r2SCAN run on Zr2CSe in R3m finished: L* = 69, a* = 1, b* value = 7, chroma C* = 7
r2SCAN run on Sr3Ag2In4 in C2/m finished: L* = 83, a* = -3, b* value = 11, chroma C* = 12
r2SCAN run on Cu5Au5Al2 in C2/m finished: L* = 82, a* = 11, b* value = 9, chroma C* = 14
r2SCAN run on Y3Ga2Ge3 in I4cm finished: L* = 78, a* = 2, b* value = 1, chroma C* = 2
r2SCAN run on ScRu3B4 in Cmcm finished: L* = 77, a* = -1, b* value = 2, chroma C* = 2
r2SCAN run on LaMg9Pd3 in C2/m finished: L* = 86, a* = -3, b* value = 10, chroma C* = 11
r2SCAN run on BaPtGe2 in Cmcm finished: L* = 70, a* = 0.00, b* value = 1, chroma C* = 1
r2SCAN run on Pd3AuSb8 in R-3 finished: L* = 83, a* = 0.00, b* value = -2, chroma C* = 2
r²SCAN+rVV10 run on La4BiSb2N2 in C2/m finished: L* = 69, a* = -3, b* value = 3, chroma C* = 4
r2SCAN run on NbPt5 in Cmmm finished: L* = 84, a* = -1, b* value = -1, chroma C* = 2
r2SCAN run on Zr3NiRh2Al3 in P-62m finished: L* = 81, a* = -3, b* value = 5, chroma C* = 6
r2SCAN run on ScNbW4 in F-43m finished: L* = 82, a* = -2, b* value = 0.00, chroma C* = 2